- unsaturated bond on a Ga atom bonded to three N atoms, close to the interface of Al2O3 on Al0.25Ga0.75N(0001), 0.9 Å into the Al0.25Ga0.75N from interface 1, the Ga face, (0001), of Al0.25Ga0.75N against Al2O3, total charge 0, reaction: among the atoms of Ga-F + H2O, a step that breaks Ga-F, O-Al, Al-F and O-H and forms O-H, Al-O and Al-F: r²SCAN+rVV10 (remark: one path at one site in one model; the reactants have a lower arrangement; not checked against measurements) initial-state energy relative to the isolated neutral passivated site and gas-phase H2O 0.11 eV